{"formula": "(001)-oriented Al surface", "sg": "P4_132", "case": "film 6.9 angstroms in thickness", "xc": "r2SCAN+D4", "γ_surf [J/m^2]": 1.09, "experiment": "Al (fcc, Fm-3m): mean surface energy = 1.1 J/m²"}
{"formula": "Pt-Ag compound PtAg3", "sg": "Pm-3m", "case": "(311) slab, film 6.0 angstroms in thickness", "xc": "HSE06 hybrid DFT", "remark": "doubtful: it includes the strain energy of another functional's geometry", "γ_surf [J/m^2]": 1.16}
{"formula": "(11-20)-oriented SrPtTeO6 surface", "sg": "P312", "case": "film 10.5 angstroms in thickness", "xc": "MACE-MPA-0 (machine-learned potential)", "γ_surf [J/m^2]": 1.27}
{"formula": "AlB2 (aluminum boride)", "sg": "P6/mmm", "case": "(11-20) slab, film 7.5 angstroms in thickness", "xc": "r2SCAN+D3(BJ)", "remark": "doubtful: it includes the strain energy of another functional's geometry", "γ_surf [J/m^2]": 2.48}
{"formula": "SrRh2As2 (strontium rhodium arsenide)", "sg": "P2_1/c", "case": "(001) slab, film 12.6 angstroms in thickness", "xc": "OFR2", "remark": "doubtful: it includes the strain energy of another functional's geometry", "γ_surf [J/m^2]": 0.95}
{"formula": "Ba4PtP (barium platinum phosphide)", "sg": "C2/c", "case": "(001) slab, film 12.7 angstroms in thickness", "xc": "r2SCAN+SOC", "remark": "doubtful: it includes the strain energy of another functional's geometry", "γ_surf [J/m^2]": 0.30}
{"formula": "NaBeP (sodium beryllium phosphide)", "sg": "P4/nmm", "case": "(100) slab, film 7.5 angstroms in thickness", "xc": "HSE06 hybrid DFT", "γ_surf [J/m^2]": 0.60}
{"formula": "(100)-oriented ordered Ca3Ga0.5Al0.5 surface", "sg": "I4/mmm", "case": "film 5.2 angstroms in thickness", "xc": "HSE06 hybrid DFT", "remark": "doubtful: it includes the strain energy of another functional's geometry", "γ_surf [J/m^2]": 0.55}